At the rev-vdW-DF2 level, RuO(Me-amd)* on Ru(10-11) (Me-amd: N,N'-dimethylacetamidinate) shows a net atoms-in-molecules (AIM) charge of the adsorbate of -1.23 e, an adsorption-induced work function change at a coverage of one adsorbate per 0.93 nm² of -1.24 eV and a wavenumber of the stiffest harmonic adsorbate mode of 3023 cm^-1.
According to rev-vdW-DF2, cyclo[C(CH2)CHCHCHCHCH] adsorbed on Mo(110) precovered with 9.1 O per nm² (supercell area of 1.75 nm²) has a net atoms-in-molecules (AIM) charge of the adsorbate of -0.84 e, an adsorption-induced work function change of -0.42 eV and a wavenumber of the stiffest harmonic adsorbate mode of 3098 cm^-1.
At the r2SCAN+rVV10 level, C2H6 on θ = 0.25 ML O (fcc hollows, 2×2) on Ir(111) (adsorbed as the whole molecule, 0.98 per square nanometre) shows a net QTAIM charge of the adsorbate of 0.08 e and a work function change upon adsorption of -0.49 eV.
At the rev-vdW-DF2 level, Ta(NH)F3 adsorbed on N-terminated ε-TaN(10-11) shows a net atoms-in-molecules (AIM) charge of the adsorbate of -0.76 e, an adsorption-induced work function change at a coverage of one adsorbate per 1.12 nm² of 0.68 eV and a wavenumber of the stiffest harmonic adsorbate mode of 3310 cm^-1.